Computed values

compound	symmetry	theory	result
monoclinic Cs2 Mn1 Np2 S6	No. 12	r2SCAN+rVV10	Mn–S nearest-neighbor distance 2.65 angstrom; Np–S nearest-neighbor distance 2.70 angstrom; Cs–S nearest-neighbor distance 3.46 angstrom
Ac2Zn6Si3	P-62m	DFT (r2SCAN)	6d-projected local density of states at the Fermi level per eV per actinium atom 0.18; 5f-projected local density of states at the Fermi level per eV per actinium atom 0.030; 3d-projected local density of states at the Fermi level per eV per zinc atom 0.003; 3p-projected local density of states at the Fermi level per eV per silicon atom 0.049
orthorhombic Ba1 In2 S2 Se2	No. 66	r2SCAN+rVV10	volume per atom 29.6 Å^3/atom
K2Te	Fm-3m	r2SCAN+rVV10 shifted to the HSE06 gap	photon energy at which the direct absorption coefficient reaches 10 μm⁻¹ 3.70 eV; α at 589 nm (direct transitions only) 0.00 per μm; η_max of an ideal 0.5 μm thick solar cell (direct transitions only) 3.8 %
tetragonal Cr4 N1	No. 109	DFT (r2SCAN)	⟨V_Bader⟩(Cr) 12.8 Å³; ⟨V_Bader⟩(N) 9.4 Å³
orthorhombic Br1 I2 Na3	No. 71	r2SCAN+rVV10	size of the Br NMR quadrupolar coupling CQ 16.6 MHz; highest zero-field quadrupole resonance frequency of the Br nuclei 8.56 MHz
tetragonal Ge1 La1 P1 Ru2	No. 107	DFT (r2SCAN)	formation energy from the elements -0.97 eV/atom
La2MgIr2	C2/c	DFT (r2SCAN)	average QTAIM charge of La 1.33 e; average QTAIM charge of Mg 1.37 e; average QTAIM charge of Ir -2.01 e
NiFeSi2O6	C2/c	r2SCAN+U	volume per atom 10.4 Å^3/atom
triclinic Fe1 Li1 O14 P4 V1	No. 1	r2SCAN+U	principal EFG component Vzz at the V site 6.88 ×10²¹ V/m²; asymmetry parameter η of the V EFG tensor 0.41; size of the V NMR quadrupolar coupling CQ 8.66 MHz; highest zero-field quadrupole resonance frequency of the V nuclei 1.82 MHz
tetragonal O5 Pd2 Pr2	No. 84	r2SCAN shifted to the HSE06 gap	refractive index in the long-wavelength limit 2.42; ε∞ 5.84; RI at 589 nm 2.55; long-wavelength Δn 0.209; Δn(589 nm) 0.284; Abbe no. 13
triclinic Rb1 S2 Se1 Ti1	No. 2	r2SCAN+rVV10	average QTAIM charge of Rb 0.82 e; average QTAIM charge of Ti 1.81 e; average QTAIM charge of Se -0.58 e; average QTAIM charge of S -1.03 e
tetragonal Al1 C1 Ga1 Sc2	No. 123	DFT (r2SCAN)	electronic DOS at the Fermi energy 0.12 per eV per atom
MgBi2	C2/m	r2SCAN+rVV10	⟨V_Bader⟩(Mg) 8.4 Å³; ⟨V_Bader⟩(Bi) 39.8 Å³
Rb3K3PuBr8	R-3m	r2SCAN+U	Pu 5f PDOS per atom integrated over occupied states 6.0; normalized first moment of the occupied Pu 5f projected density of states about the VBM -0.34 eV; Br 4p PDOS per atom integrated over occupied states 5.7; normalized first moment of the occupied Br 4p projected density of states about the VBM -4.94 eV
monoclinic Li3 Se6 U1 Y2	No. 12	hybrid DFT (HSE06)	calculated band-gap energy 1.02 eV
NbRhAs2	Pnma	DFT (r2SCAN)	principal EFG component Vzz at the Nb site -3.74 ×10²¹ V/m²; asymmetry parameter η of the Nb EFG tensor 0.07; size of the Nb NMR quadrupolar coupling CQ 29.0 MHz; highest zero-field quadrupole resonance frequency of the Nb nuclei 4.82 MHz; principal EFG component Vzz at the Rh site -3.58 ×10²¹ V/m²; asymmetry parameter η of the Rh EFG tensor 0.53
antiperovskite Mn3ZnN	Pm-3m	DFT (r2SCAN)	reflectance at 450 nm 44 %; reflectance at 550 nm 47 %; reflectance at 633 nm 52 %; reflectance at 650 nm 52 %
Sc5IrGa2	I4/mcm	DFT (r2SCAN)	average QTAIM charge of Sc 1.44 e; average QTAIM charge of Ir -3.42 e; average QTAIM charge of Ga -1.89 e
tetragonal Bi2 Ga1 In1	No. 122	hybrid DFT (HSE06)	calculated band-gap energy (incl. SOC) 0.00 eV
monoclinic Ba2 Rh2 Sb1	No. 15	r2SCAN+rVV10	bulk modulus B 64 GPa
tetragonal La4 Mg1 Y1	No. 123	DFT (r2SCAN)	width of the hyperbolic region 0.00 eV; interband ε2 averaged over 800–2500 nm 45
Mg4Ni2Ga3	C2/m	DFT (r2SCAN)	average QTAIM charge of Mg 1.51 e; average QTAIM charge of Ni -1.56 e; average QTAIM charge of Ga -0.97 e
orthorhombic Cr1 Ni2 Rh1	No. 25	DFT (r2SCAN)	principal EFG component Vzz at the Cr site 2.33 ×10²¹ V/m²; asymmetry parameter η of the Cr EFG tensor 0.77; size of the Cr NMR quadrupolar coupling CQ 8.45 MHz; highest zero-field quadrupole resonance frequency of the Cr nuclei 4.63 MHz; principal EFG component Vzz at the Rh site 2.33 ×10²¹ V/m²; asymmetry parameter η of the Rh EFG tensor 0.23